HSE06 predicts that Pb substituting for Sb (site 3 of 3) in Pt2SnSb3 (space group Pm) (4.17% Pb) has a density of states within about 0.4 eV of the Fermi level of 0.216 states/eV per atom.
r2SCAN gives Te incorporated on the Hf sublattice (Te_Hf) in cotunnite HfO₂ (space group Pnma, No. 62) (sublattice concentration 1/8) a substitution energy of 8.97 eV.
r2SCAN predicts that Zr substituting for Ta (site 2 of 4) in Ta4Nb4AsP7 (space group Cm) (1 in 8) has a density of states within about 0.4 eV of the Fermi level of 0.300 states/eV per atom.
r2SCAN+rVV10 gives a sheet of MnGeS₄ (space group C2/m, No. 12) (1 layer thick) a work function of 6.46 eV.
BEEF-vdW gives the (100) surface of CaTaIr (space group P4/nmm) (8.9 Å film) (remark: doubtful: it includes the strain energy of another functional's geometry) a surface energy of 1.56 J/m2.
HSE06 gives the (110) surface plane of B2 GdCu (7.3 Å thin film) a computed band gap of 0.00 eV.
HISS predicts that the (10-11) surface of hexagonal Gd2O2S (space group P-3m1) (5.9 Å film) has a magnetic moment of 2.80 μB/atom.
HSE06 predicts that a neutral H interstitial (Hᵢ) in BaAu₄In₆ (space group P-6m2, No. 187) (33 atoms per supercell) has a density of states within about 0.4 eV of the Fermi level of 0.319 states/eV per atom.